DFT results

Q: What does DFT-PBEsol give for Cs$_{3}$IrO$_{4}$ (I4/mmm)?
A: The largest single-site spin moment (m$_{max}$) is 0.745 μ_B.